DFT results

Mo1 V6 [R3̄, #148] | MACE-MPA-0 (machine-learned potential) (remark: without LO-TO splitting) | highest optical phonon frequency at Γ 248 cm-1
As4 K7 Nb1 [Pmn2₁, #31] | r2SCAN+D3(BJ)-ATM (remark: doubtful: it includes the strain energy of another functional's geometry) | heat of formation -0.64 eV per atom
S3 Sb1 Sc1 [P2₁/m, #11], nanosheet, N = 2 layers | r2SCAN+rVV10 | EA 4.79 eV
Hf3 S3 Se7 Sn2 [P3m1, #156], neutral sulfur antisite on the tin site (site 2 of 2), relative to the pure elements, supercell of 45 atoms | HSE06+D3(BJ) (remark: doubtful: it includes the strain energy of another functional's geometry) | E_f 2.84 eV
Al3 In1 O6 [Cm, #8] | DFT-r2SCAN | effective mass of electrons 0.36 mₑ
Mg2Pb2SnS5 [R3m], (11-20) surface, 3.9 Å film | HISS | calculated lowest direct bandgap 3.333 eV
Cu4 Mg1 Ti1 [F4̄3m, #216], zirconium atom occupying a titanium lattice site, 1 out of 4 | r2SCAN+SOC | density of states N(E) averaged over approximately EF ± 0.4 eV 0.580 states/eV per atom
HgMg2S2Se [Cm] | WC | directional harmonic mean hole mass ⟨1/mh*⟩⁻¹ 0.288 mₑ
Al1 Na2 Sc1 Se3 Te1 [C2/m, #12] | DFT-r2SCAN | V/N 23.7 A^3/atom
Al2 Ni1 Ti1 [P3m1, #156] | BEEF-vdW (remark: doubtful: it includes the strain energy of another functional's geometry) | heat of formation -0.21 eV per atom
Li6 S2 Se1 [I4/mmm, #139] | PET-OMat-S (machine-learned potential) | lowest ω_opt(Γ) (< 0 if imaginary) 115.3 cm-1
N1 O2 Ti1 Y1 [I2₁2₁2₁, #24], neutral titanium vacancy, 40-atom supercell | GW (G0W0 from HSE06) (remark: doubtful) | calculated largest gap near EF 1.827 eV
(110)-oriented Ta1 Ti8 surface [I4/mmm, #139], film thickness 6.1 Å | MACE-MPA-0 (machine-learned potential) | E_surf 1.51 J m-2
double perovskite MgLa₂GeO₆, sodium atom occupying a lanthanum lattice site, 1 out of 8 | DFT-r2SCAN (remark: doubtful: it includes the strain energy of another functional's geometry) | ΔE_sub 9.03 eV
Au1 C2 Sn1 Zr4 [P6̄m2, #187], neutral tin vacancy, relative to the pure elements, supercell of 32 atoms | DFT-HSE06 (remark: doubtful: it includes the strain energy of another functional's geometry) | E_f 2.85 eV
Ca2ScCu9 [C2/m], (100) surface, 12.2 Å film | DFT-r2SCAN | average nearest-neighbour interatomic distance 2.538 Å | film thickness t from the outermost nuclear positions 11.47 Å | closest atom–atom distance 2.344 Å
iridium diboride (IrB₂) [Pmmn, #59], (100) surface plane, film thickness 7.8 Å | HSE12s | density of states N(E) averaged over approximately EF ± 0.2 eV 0.167 states/eV per atom
(010)-oriented F1 K2 N2 surface [C2/m, #12], film thickness 5.7 Å | PET-MAD-S 1.6 (machine-learned potential) | E_surf 0.36 J m-2
YPd3Au4 [I4/mmm], (100) surface, 4.1 Å film | DFT-HSE06 (remark: doubtful: it includes the strain energy of another functional's geometry) | E_surf 1.18 J m-2
Ba3 Bi1 Cl3 Sb2 Sr3 [Cm, #8] | DFT (LDA) (remark: doubtful) | effective mass of electrons 0.43 mₑ
Cu2 Mg1 S2 Se2 Si1 [Fmm2, #42] | MACE-MPA-0 (machine-learned potential) | heat of formation -0.62 eV per atom
(100)-oriented Ba3 Sr1 surface [C2/m, #12], film thickness 9.2 Å | PET-MAD-S 1.6 (machine-learned potential) | E_surf 0.31 J m-2
Au2 Ba2 Lu1 Sc1 Te6 [C2/m, #12] | DFT-PBEsol (remark: doubtful: the gap is so narrow that the bands may be inverted) | effective mass of electrons 0.49 mₑ
Br1 Ca4 Cl1 H6 [C2/m, #12] | DFT-PBEsol (remark: doubtful) | effective mass of electrons 0.56 mₑ